Calculated properties

At the r²SCAN level, La2O4Si [P-1] shows a crystallographic density D_x of 5.37 g cm⁻³, an energy above the convex hull of competing phases of 53 meV/atom and an atomisation energy per atom of 6.75 eV atom⁻¹.
At the PBEsol level, the (112) face of FeMn [Pnma] (spin-restricted) shows a surface energy per unit area of 3.72 J m⁻².
At the r2SCAN+rVV10 level, As2Fe3 [P-6m2] shows an E_f of -0.01 eV atom⁻¹.
According to r2SCAN+U+rVV10, (H3O)Fe2O(AsF6)3F2 [C2/m] has a crystallographic density D_x of 3.12 g cm⁻³ and an energy above the convex hull of competing phases of 51 meV/atom.
At the r2SCAN+rVV10 level, Bi4CdIn2Sn [I-42m] shows a crystallographic density D_x of 7.14 g cm⁻³, an energy above the convex hull of competing phases of 42 meV/atom, an atomisation energy per atom of 2.51 eV atom⁻¹ and a DOS at the Fermi level of 0.03 per eV per atom.
According to HSE06, Tl2W2O7 [P-1] has a calculated E_gap of 3.98 eV.
According to r²SCAN, Ru2S5Sr [I4/mcm] has a crystallographic density D_x of 4.94 g cm⁻³, an energy above the convex hull of competing phases of 418 meV/atom, an atomisation energy per atom of 4.37 eV atom⁻¹ and a DOS at the Fermi level of 0.37 per eV per atom.
At the r²SCAN level, C4MnSc3 [Immm] shows a net magnetization of 0.00 Bohr magnetons per atom.
According to r²SCAN, Gd3O12Tl5 [R-3] has a bulk elastic modulus of 130 GPa.
According to r2SCAN+DMFT at 600 K with a fixed double counting, paramagnetic, B5CoMn3Ni [Cmcm] (double counting: fixed, bands: r2scan, kelvin: 600) has a band gap of the paramagnetic state from DMFT of 0.0 eV, a largest dynamically screened local magnetic moment along a single axis in the paramagnetic phase (DMFT) of 1.17 μ_B and a maximum root-mean-square z component of the instantaneous local moment in DMFT of 2.17 μ_B.
At the r2SCAN+rVV10 level, BiS4Te [C2] shows an E_f of -0.15 eV atom⁻¹.
According to r²SCAN, GeHfO6Zn2 [Pna2_1] has a cell volume per atom of 11.1 Å3/atom.
At the r2SCAN+rVV10 level, GaSbSi2 [Pmn2_1] shows a net magnetization of 0.00 Bohr magnetons per atom.
According to r2SCAN+rVV10, Bi2O6Ru [Cm] has a calculated E_gap of 0.70 eV.
At the r2SCAN+rVV10 level, CuF8Ta [Immm] shows a cell volume per atom of 12.8 Å3/atom.
At the r²SCAN level, Co2FeMg [R-3m] shows an elastic shear modulus of 63 GPa and a Young modulus of 163 GPa.